formula & space group & system & functional & formation energy E_f [eV] \\
\hline
cubic Bi2MgTe4 & Fd-3m & neutral V_Mg, Mg-rich & r2SCAN+rVV10 & 3.0 \\
hexagonal Nb7Ru6B8 & P6/m & neutral V_Nb, Nb-rich & DFT-r2SCAN & 3.4 \\
tetragonal Ti3Au4Sn4 & I-42m & neutral V_Sn, Sn-rich & DFT-r2SCAN & 3.1 \\
trigonal K4Pd3S2 & P-3m1 & neutral V_S, S-rich & DFT-r2SCAN & 3.8 \\
ZnIn6Al2GeN10 & P1 & neutral N vacancy, N-rich & DFT-r2SCAN & 0.4 \\
hexagonal Mg3Mo4N8 & P6_3/mmc & neutral V_N, N-rich & DFT-r2SCAN & 1.1 \\
cubic MgIr2Al & Fm-3m & neutral V_Mg, Mg-rich & DFT-r2SCAN & 3.2 \\
monoclinic Li3Mg2Be2Al3S10 & P2_1 & neutral V_Mg, Mg-rich & DFT-r2SCAN & 6.2 \\
trigonal Ba3LaH9 & P3m1 & neutral V_La, La-rich & DFT-r2SCAN & 5.4 \\
orthorhombic ZnNiSnO4 & Imma & neutral V_Sn, Sn-rich & r2SCAN+U & 9.3 \\
orthorhombic Cs2AgVTe4 & Fddd & neutral v_Ag, Ag-rich & r2SCAN+rVV10 & 0.9 \\
hexagonal Er5OsGe3 & P6_3/mcm & neutral V_Os, Os-rich & DFT-r2SCAN & -1.4 \\
orthorhombic Hf3Ir2CuInSb2 & Imm2 & neutral V_Cu, Cu-rich & DFT-r2SCAN & 1.9 \\
BiSbS3 & R3m & neutral S vacancy, S-rich & r2SCAN+rVV10 & 1.3 \\
hexagonal Th3MnSi5 & P6/mmm & neutral V_Mn, Mn-rich & DFT-r2SCAN & 0.7 \\
orthorhombic Sc3TiN4 & Cmmm & neutral V_N, N-rich & DFT-r2SCAN & 3.9 \\
cubic PdCuBe4 & F-43m & neutral V_Cu, Cu-rich & r2SCAN+rVV10 & 1.8 \\
cubic TaPtAl & F-43m & neutral V_Pt, Pt-rich & DFT-r2SCAN & 5.7 \\
Sr4SnSe2S3 & Imm2 & neutral Se vacancy, Se-rich & DFT-r2SCAN & 4.8 \\
WTeO6 & R-3 & neutral O vacancy, O-rich & DFT-HSE06 & 1.6 \\
TlCu2Se2 & I4/mmm & neutral Se vacancy, Se-rich & DFT-r2SCAN & 1.6 \\
hexagonal Pa3HfCu2Au6 & P6/mmm & neutral V_Cu, Cu-rich & DFT-r2SCAN & 1.1 \\
Ca3CdS4 & Pm-3m & neutral S vacancy, S-rich & DFT-r2SCAN & 3.1 \\
triclinic Ca4Sc7HfZr4AsS23 & P1 & neutral V_S, S-rich & r2SCAN+rVV10 & 3.9 \\
hexagonal Hf2ZrN & P6_3/mmc & neutral V_N, N-rich & DFT-r2SCAN & 3.6 \\
HfZrC & R3m & neutral C vacancy, C-rich & DFT-r2SCAN & 3.1 \\
tetragonal AlSnTaO6 & P4_2nm & neutral V_O, O-rich & DFT-r2SCAN & 4.8 \\
tetragonal Hf4TaN4 & I4/m & neutral V_N, N-rich & DFT-r2SCAN & 3.8 \\
cubic Cd16TeS15 & Im-3m & neutral V_Cd, Cd-rich & r2SCAN+rVV10 & 2.5 \\
orthorhombic PbLaS & Pmmn & neutral V_S, S-rich & r2SCAN+rVV10 & 4.8 \\
Ca2AlNbO6 & P21/c & neutral O vacancy, O-rich & DFT-HSE06 & 6.6 \\
Pb5Hf4ZrO15 & R3c & neutral O vacancy, O-rich & DFT-r2SCAN & 5.5 \\